Simulation summary

formula; symmetry; theory; formation energy [eV/atom]
tetragonal ZnSn₄SeTe₄; No. 107; PET-MAD-S 1.6 (machine-learned potential); -0.27
HfGeO4; P21/c; DFT-PBE; -2.51
tetragonal CaTl₂Sn; No. 123; DFT-r2SCAN; -0.31
tetragonal KLaTi₂O₆; No. 123; DFT (LDA); -3.50